{"formula": "Na4Al4As3P", "sg": "P1", "xc": "DFT-LDA", "remark": "doubtful: it includes the strain energy of another functional's geometry", "formation energy from the elements [eV/atom]": -0.4}
{"formula": "Cd2InSbO6", "sg": "R3", "xc": "MACE-MPA-0 (machine-learned potential)", "elastic stiffness constant C44 [GPa]": 55.70, "VRH Poisson's ratio": 0.318, "polycrystalline longitudinal elastic wave velocity v_l [km s⁻¹]": 5.558, "S-wave velocity of the polycrystalline material [km s⁻¹]": 2.874, "Debye characteristic temperature from elastic data [K]": 407.3}
{"formula": "U2W", "sg": "I4/mmm", "xc": "MACE-MPA-0 (machine-learned potential)", "min. optical phonon freq. at Γ (imag. as negative) [cm-1]": -29.13}
{"formula": "Mg2AlBiO6", "sg": "R3", "xc": "HSE06 hybrid DFT", "unit-cell edge length a [Å]": 5.146, "length of lattice vector c [Å]": 13.75, "theoretical density [g cm⁻³]": 6.013, "mean distance to the closest neighbouring atom [Å]": 1.967, "shortest Mg–neighbor distance in the first coordination shell [Å]": 2.017, "longest Mg–neighbour distance in the first coordination sphere [Å]": 2.160}